Task: estimate the DFT-PBE result for Ca2Sc3Ge2Si2 (space group P21/c).
Answer: density 3.56 g/cm³, energy above competing phases 29 meV/atom, cohesive energy 4.38 eV/atom and states at Fermi level 0.58 per eV per atom

Q: What does DFT (r2SCAN) give for CuPa2O6 (space group Immm)?
A: The density is 7.74 g/cm³ and the cohesive energy is 6.82 eV/atom.

Task: estimate the DFT-PBE result for B20 AuBe.
Answer: density 13.07 g/cm³, cohesive energy 3.53 eV/atom and states at Fermi level 0.29 per eV per atom

Q: What does r²SCAN+U+rVV10 give for Rb2NbVBr6 (space group P-6m2)?
A: The density is 4.41 g/cm³.

Q: What does r²SCAN+U give for O3-NaTiO2 (space group R-3m)?
A: The density is 3.87 g/cm³ and the energy above competing phases is -45 meV/atom.

Q: What does r²SCAN+rVV10 give for Tl2Sn2S5 (space group C2/c)?
A: The density is 5.73 g/cm³ and the cohesive energy is 3.51 eV/atom.
Experiment gives it a density of 5.73 g/cm³ (monoclinic, calculated from lattice parameters, X-ray).

Q: What does vdW-DF3-opt2 give for Cs2O (caesium oxide) (space group R-3m)?
A: The density is 4.79 g/cm³ and the energy above competing phases is -146 meV/atom.
In the lab, Cs2O (hexagonal, R-3m) shows a density of 4.65 g/cm³ (298 K).

Task: estimate the DFT (r2SCAN) result for AgCuO2 (space group R3).
Answer: density 5.91 g/cm³, energy above competing phases 76 meV/atom, cohesive energy 3.55 eV/atom and states at Fermi level 0.16 per eV per atom

Q: What does DFT (r2SCAN) give for ThMnPN (space group P4/nmm)?
A: The density is 7.65 g/cm³, the energy above competing phases is -178 meV/atom and the cohesive energy is 5.81 eV/atom.

Task: estimate the r²SCAN+U result for Fe7MoO12 (space group P1).
Answer: density 5.09 g/cm³ and energy above competing phases 63 meV/atom

Task: estimate the DFT-PBE result for LiTi5Sn3 (space group Cmcm).
Answer: density 6.11 g/cm³, cohesive energy 4.49 eV/atom and states at Fermi level 1.10 per eV per atom

Q: What does DFT (r2SCAN) give for LiCuGe (space group P-4m2)?
A: The density is 5.65 g/cm³, the energy above competing phases is 17 meV/atom, the cohesive energy is 3.34 eV/atom and the states at Fermi level is 0.24 per eV per atom.

Q: What does r²SCAN+U give for MnSiO3 (space group C2221)?
A: The density is 3.13 g/cm³ and the energy above competing phases is 62 meV/atom.
Experiment gives MnSiO3 (rhodonite, triclinic, P-1) a density of 3.72 g/cm³.

Task: estimate the DFT (r2SCAN) result for RbTaF6 (space group Fm-3m).
Answer: density 3.00 g/cm³ and cohesive energy 5.24 eV/atom

Q: What does DFT (r2SCAN) give for CaSnN2 (space group P63/mmc)?
A: The density is 5.93 g/cm³, the energy above competing phases is 48 meV/atom and the cohesive energy is 4.29 eV/atom.

Task: estimate the DFT-PBE result for Cs3K4AsTe2 (space group P63/mmc).
Answer: density 2.95 g/cm³, energy above competing phases 55 meV/atom and cohesive energy 2.05 eV/atom

Task: estimate the r²SCAN+rVV10 result for KOsF6 (potassium hexafluoroosmate(V)) (space group R-3).
Answer: density 5.11 g/cm³, energy above competing phases -148 meV/atom and cohesive energy 4.28 eV/atom

Task: estimate the DFT (r2SCAN) result for Ni3CoO4 (space group Pm-3m).
Answer: density 6.79 g/cm³, energy above competing phases 40 meV/atom and cohesive energy 4.89 eV/atom

Q: What does DFT (r2SCAN) give for NaBiCu2O4 (space group Imm2)?
A: The density is 6.97 g/cm³ and the cohesive energy is 3.86 eV/atom.

Q: What does r²SCAN+rVV10 give for PbCdSe2 (space group P3m1)?
A: The density is 6.79 g/cm³, the energy above competing phases is 30 meV/atom and the cohesive energy is 3.13 eV/atom.

Q: What does DFT (r2SCAN) give for Na2SiTeO6 (space group R3)?
A: The density is 4.35 g/cm³ and the cohesive energy is 4.59 eV/atom.

Q: What does r²SCAN+U+rVV10 give for LuF3 (space group R-3c)?
A: The density is 5.99 g/cm³.
Experimentally, LuF3 (Pnma) has a density of 8.3 g/cm³.

Task: estimate the DFT (r2SCAN) result for LiPrSn (space group F-43m).
Answer: density 5.70 g/cm³, energy above competing phases 165 meV/atom and states at Fermi level 0.13 per eV per atom

Q: What does DFT (r2SCAN) give for GdTi2B6 (space group P6/mmm)?
A: The density is 6.06 g/cm³, the cohesive energy is 6.52 eV/atom and the states at Fermi level is 0.19 per eV per atom.

Task: estimate the DFT (r2SCAN) result for Li3AuS2 (space group Ibam).
Answer: density 4.56 g/cm³, energy above competing phases -6 meV/atom and cohesive energy 3.52 eV/atom

Q: What does hybrid DFT (HSE06) give for δ-TaN (space group Fm-3m)?
A: The density is 15.40 g/cm³.
In experiments on it, the density is 15.6 g/cm³ (δ, fcc).

Q: What does DFT (r2SCAN) give for KFe(CN)2 (space group Cm)?
A: The density is 2.41 g/cm³ and the cohesive energy is 5.07 eV/atom.

Task: estimate the DFT (r2SCAN) result for Na2As2Se3S (space group P1).
Answer: density 3.82 g/cm³, energy above competing phases 22 meV/atom and cohesive energy 2.96 eV/atom

Q: What does r²SCAN+rVV10 give for BiCdO2I (space group I4mm)?
A: The density is 7.83 g/cm³, the energy above competing phases is 24 meV/atom and the cohesive energy is 3.37 eV/atom.

Task: estimate the r²SCAN+rVV10 result for KAgCl2 (potassium dichloroargentate) (space group P-3m1).
Answer: density 3.63 g/cm³ and cohesive energy 3.11 eV/atom

Q: What does DFT (r2SCAN) give for Mn3Ni4Cu2Ga3 (space group Immm)?
A: The density is 8.28 g/cm³, the energy above competing phases is 25 meV/atom, the cohesive energy is 4.01 eV/atom and the states at Fermi level is 0.37 per eV per atom.

Q: What does DFT (r2SCAN) give for Ag5Pb2O6 (space group P-3m1)?
A: The density is 7.62 g/cm³, the energy above competing phases is 178 meV/atom, the cohesive energy is 3.24 eV/atom and the states at Fermi level is 0.39 per eV per atom.